At the the study of a defect (r2SCAN+rVV10, against HSE06's band edges) level, Te replacing I in rhombohedral Na₂ZrI₆ (space group R3̄) shows a defect's classical barrier to capture of 0.19 eV, a defect's formation energy in mid-gap, under the growth that favours it of 1.59 eV and a peak energy of the emission of 0.71 eV.